{"formula": "VRh₃Ga₂ (110)", "sg": "No. 123", "case": "slab thickness = 6.0 Å", "xc": "r²SCAN", "electron work function [eV]": 4.6}
{"formula": "SrNiSi₂ (112̄0)", "sg": "No. 160", "case": "slab thickness = 5.8 Å", "xc": "r²SCAN", "electron work function [eV]": 3.3}
{"formula": "YSc₂Sb₃ (100)", "sg": "No. 139", "case": "slab thickness = 8.4 Å", "xc": "HSE06", "electron work function [eV]": 4.1}
{"formula": "layered perovskite Sr₂RuO₄ (001)", "case": "slab thickness = 19.0 Å", "xc": "v2-sregTM", "electron work function [eV]": 2.6}
{"formula": "EuC₂ (100)", "sg": "No. 139", "case": "slab thickness = 7.6 Å", "xc": "GGA-PBEsol", "electron work function [eV]": 3.7}
{"formula": "Ti2NbIn", "sg": "Fm-3m", "case": "(110) surface, 4.6 Å film", "xc": "HSE06", "electron work function [eV]": 4.2}
{"formula": "CaZnP (100)", "sg": "No. 12", "case": "slab thickness = 9.6 Å", "xc": "rSCAN", "electron work function [eV]": 3.3}
{"formula": "Ti₂VGe₂ (100)", "sg": "No. 127", "case": "slab thickness = 9.8 Å", "xc": "GGA-PBEsol", "electron work function [eV]": 4.1}
{"formula": "Ca2HgSn", "sg": "Fm-3m", "case": "(110) surface, 13.3 Å film", "xc": "rev-vdW-DF2", "remark": "doubtful", "electron work function [eV]": 3.5}
{"formula": "Mg₅La₂Y (110)", "sg": "No. 139", "case": "slab thickness = 10.3 Å", "xc": "GGA-PBEsol", "electron work function [eV]": 3.5}
{"formula": "La₃AuGa₃Ge₂ (101̄0)", "sg": "No. 189", "case": "slab thickness = 6.3 Å", "xc": "vdW-DF2", "electron work function [eV]": 2.4}
{"formula": "RuCo₄Si₅ (101)", "sg": "No. 123", "case": "slab thickness = 11.1 Å", "xc": "GGA-PBEsol", "electron work function [eV]": 4.9}
{"formula": "Co₃PtNi₂", "case": "(001)-oriented film, approximately 10 Å thick, with Ru on the outermost Co sites", "xc": "HISS", "remark": "doubtful: the run may have ended in a false, metastable or unconverged electronic or spin state", "electron work function [eV]": 4.8}
{"formula": "NbMoN (100)", "sg": "No. 129", "case": "slab thickness = 10.8 Å", "xc": "TM", "electron work function [eV]": 3.8}
{"formula": "MgMnSi (100)", "sg": "No. 129", "case": "slab thickness = 5.7 Å", "xc": "r²SCAN", "remark": "doubtful", "electron work function [eV]": 4.2}
{"formula": "ordered Ge₂.₅Si₁.₅C (100)", "sg": "No. 44", "case": "slab thickness = 7.2 Å", "xc": "r²SCAN", "electron work function [eV]": 4.6}